Simulation summary

According to HSE06, La4Cu4O4SSe3 [P4mm, #99] has a calculated largest E_g near the Fermi energy of 2.730 eV and a calculated E_gap (HOMO-LUMO) of 2.730 eV. At the HISS level, the Sn_Si defect in monoclinic Ba2MgSi2O7 (sublattice concentration 1/8) (remark: doubtful: the cell isn't fully relaxed) shows a calculated largest E_g near the Fermi energy of 6.449 eV and a calculated E_gap (HOMO-LUMO) of 6.449 eV. In experiments on Ba2MgSi2O7 (phase not stated), the band gap is 7.44 eV (approximate, host of Eu-doped phosphor, photoluminescence excitation). At the r2SCAN+D3(BJ)-ATM level, SrBi2S4 [Cmcm, #63] shows a calculated largest E_g near the Fermi energy of 1.302 eV and a calculated E_gap (HOMO-LUMO) of 1.302 eV. At the DD-RSH-CAM level, YScN2 [C2/m] shows a calculated largest E_g near the Fermi energy of 1.107 eV and a calculated E_gap (HOMO-LUMO) of 1.107 eV. According to PBEsol, a neutral Se-on-S antisite (next to 1 Cd and 3 Mg) in MgCd4S3Se2 [P1] (30-atom cell) has a calculated largest E_g near the Fermi energy of 0.748 eV and a calculated E_gap (HOMO-LUMO) of 0.748 eV. At the M06 level, ordered Mg0.5Cd0.5In2O4 [R3m, #160] shows a calculated largest E_g near the Fermi energy of 2.591 eV and a calculated E_gap (HOMO-LUMO) of 2.591 eV. According to r2SCAN0, the Hg_Te[0] defect (next to 3 Cd and 1 Hg) in ordered Cd0.25Hg0.5Zn0.25Te [R3m, #160] (cell size N_atoms = 32) has a calculated largest E_g near the Fermi energy of 1.497 eV and a calculated E_gap (HOMO-LUMO) of 1.497 eV. At the r2SCANh level, NaIBr2 [P63/mmc] shows a calculated largest E_g near the Fermi energy of 2.080 eV and a calculated E_gap (HOMO-LUMO) of 2.080 eV.